Computed values

a-InGaZnO4 at a low density of 5.53 g/cm³, O atom (bonded to 2 Ga and 2 Zn; to 1 In, 2 Ga and 2 Zn without the defect; 3.87 Å from the defect) at an O vacancy (charge 0; the missing O was bonded to 3 In; nearest metals In at 1.8 Å, In at 2.3 Å, In at 2.3 Å, Ga at 3.6 Å and Zn at 3.6 Å) by HSE06 on r2SCAN geometries (remark: such values missed their lab check; a learned potential made the glass) => ¹⁷O C_Q 3.38 MHz